crystal & symmetry & case & functional & remark & result \\
\hline
trigonal GaAlTeSe & P3m1 & neutral Vac_Al defect (site 3 of 4), 48-atom supercell, elemental reference states & r2SCAN+D4 & doubtful: it includes the strain energy of another functional's geometry & formation enthalpy 2.28 eV \\
L10 CoNi & P4/mmm & (110) facet, slab thickness = 10.3 Å & TM & - & density of states within about 0.2 eV of the Fermi energy 0.964 states/eV per atom; spin polarization ratio near the Fermi energy -69.75 %; largest single-site spin moment (m_max) 1.999 μB \\
orthorhombic Hf₄SiN₂ & Cmcm & neutral Hfᵢ defect, 42-site supercell & GGA-PBEsol & - & density of states within about 0.4 eV of the Fermi energy 0.375 states/eV per atom \\
rhombohedral PtNi₃GeSi₃ & R3 & Sb_Ge defect, 1/4 substitution & HSE06 hybrid DFT & - & substitution energy -0.04 eV \\
Sc₂CuS & - & (110)-cut slab, thickness t ≈ 10 Å (ordered-cell indices), Lu substitution at the outermost Sc sites & HSE06 hybrid DFT & - & workfunction 2.97 eV \\
monoclinic Zr₂TiGeO₈ & P2 & - & HSE06 hybrid DFT & - & calculated largest spacing between adjacent energy levels near the Fermi level 4.706 eV; calculated energy of the lowest unoccupied state relative to the highest occupied state 4.706 eV \\
tetragonal YZnIn₆ & P4/mmm & Pb_In defect (site 1 of 2), 1/24 substitution & GGA-PBEsol & - & substitution energy 0.12 eV \\
TaNb3Mo & P-1 & (100) surface, 10.3 Å film & GGA-PBEsol & - & surface energy 2.79 J m⁻² \\